First-principles data

Crystal  System  Functional  Remark  Internuclear separation at closest approach for E = 1000 eV [angstrom]  Internuclear separation at closest approach for E = 3000 eV [angstrom]
isolated neutral Sc–Pd diatomic system  lowest-energy electronic solution found, head-on encounter, energy as ECM  scalar-relativistic CCSD(T)  not checked against measurements  0.592  0.4054
isolated neutral Al–Rh diatomic system  lowest-energy electronic solution found, head-on encounter, energy as ECM  scalar-relativistic CCSD(T)  not checked against measurements  0.518  0.3482